According to r2SCAN-L, the (10-11) surface plane of Ag3Pd (P6_3/mmc) (10.1 Å film) has a density of states within about 0.2 eV of the Fermi level of 0.252 states/eV per atom.

At the LDA level, the (010) surface of Ba2CaUO6 (P21/c) (12.2 Å film) shows a surface energy of 1.26 J/m2.

Experiment gives Ta2BaO6 (orthorhombic) a band gap of 4.1 eV. According to DD-RSH-CAM, Ta2BaO6 (P-31m) has a theoretical band gap of 7.34 eV.

According to HSE06, the (100) surface plane of Tl2CaI4 (C2/m) (6.5 Å film) has an electron affinity of 2.89 eV.

At the WC level, the (110) surface of Cr2FeAl (F-43m) (8.0 Å film) (remark: doubtful) shows a density of states within about 0.2 eV of the Fermi level of 0.841 states/eV per atom, a spin polarisation near the Fermi level of -38.51 % and a largest spin moment on one atom of 2.614 μB.

Measurements on CdS0.6Te0.4 (alloy) find an optical gap of 1.54 eV (film, direct allowed transition, Tauc plot). According to optPBE-vdW, the (11-20) surface plane of Cd5S3Te2 (R3m) (8.6 Å film) has a theoretical band gap of 1.33 eV.

According to N12, Zr4S2Se5Te (P3m1) has a density of states within about 0.4 eV of the Fermi level of 0.253 states/eV per atom.

At the SOGGA level, a neutral Zn antisite on the Ge site in ZnCu2GeS2Te2 (Fmm2) (32-atom cell) shows a density of states within about 0.4 eV of the Fermi level of 0.271 states/eV per atom.

At the r2SCAN+D3(BJ) level, a neutral P vacancy defect (site 4 of 6) in GaIn5P6 (Cm) (36-atom cell, from the pure elements) shows a formation energy of 3.15 eV.

At the LDA level, a neutral Pd antisite on the Te site (next to 3 Pd) in PdZrTe4 (P-3m1) (24-atom cell, from the pure elements) (remark: doubtful: it includes the strain energy of another functional's geometry) shows a formation energy of 1.80 eV.

At the r2SCAN+D3(BJ)-ATM level, a neutral Zr vacancy defect (17-fold site) in Zr5Ge3O (P6_3/mcm) (36-atom cell, from the pure elements) shows a formation energy of 2.83 eV.

At the LDA level, the (001) surface of CsC2N5 (C2/c) (9.0 Å film) shows an electron affinity of 2.35 eV.